DFT results

non-crystalline HfO2 with 6.7 surface OH groups per square nanometer, reaction [C6H5O3P]H* + Hf(NMe2)4 → [C6H5O3P]Hf(NMe2)3* + HNMe2 (Hf(NMe2)4 = tetrakis(dimethylamido)hafnium) at a full inhibitor layer of phenylphosphonic acid (bound by PhPO3H2 + OH* → PC6H5O3* + H* + H2O; 3.3 per nm²), 1.19 nm² periodic slab, gas held at 10 Pa / transition-state theory on ωB97M-V//r2SCAN+rVV10 (remark: not checked against measurements; one patch of a glass that a learned potential made; the separated products may be too high; with estimated vibrations) / log10 of the rate constant of desorption of the gaseous product in s⁻¹ (250 °C) 12.0
NH-functionalized TiN(111) with all sites of the next N plane taken by NH, reaction Ru(tmm)(CO)3 → Ru(tmm)(CO)2* + CO (Ru(tmm)(CO)3 = tricarbonyl(trimethylenemethane)ruthenium), simulation cell cross-section 0.93 nm² / RPBE//r2SCAN+rVV10 (remark: r2SCAN+rVV10 missed its lab check on barriers) / activation barrier (from the adsorbed state) 1.79 eV / transition-state energy (relative to the separated reactants) 2.07 eV
clean W(110) surface, reaction Ta(NtBu)(NMe2)3 → C10H26N4Ta* + H* (by C-H scission; Ta(NtBu)(NMe2)3 = (tert-butylimido)tris(dimethylamido)tantalum) at a full inhibitor layer of aniline (bound by aniline → C6H6N* + ½ H2; 2.7 per nm²), simulation cell cross-section 1.48 nm² / r2SCAN+rVV10 (remark: an unconfirmed saddle; the inhibitors move aside, over an unknown barrier) / reacting C-H distance at the transition state 1.87 Å / reacting H-W distance at the transition state 1.89 Å / reacting C-W distance at the transition state 3.13 Å
non-crystalline SiO2 with 4.1 surface OH groups per square nanometer, HfCl4 adsorbed on a full inhibitor layer of (dimethylamino)dimethyl(3,3,3-trifluoropropyl)silane (bound by SiMe2(C2H4CF3)(NMe2) + H* → SiC5H10F3* + C2H7N; 2.1 per nm²), simulation cell cross-section 1.45 nm² / HSE06-D3(BJ)//r2SCAN+rVV10 (remark: not checked against measurements; one patch of a glass that a learned potential made; the slab has a lower form) / molecular adsorption energy (negative if bound) -0.63 eV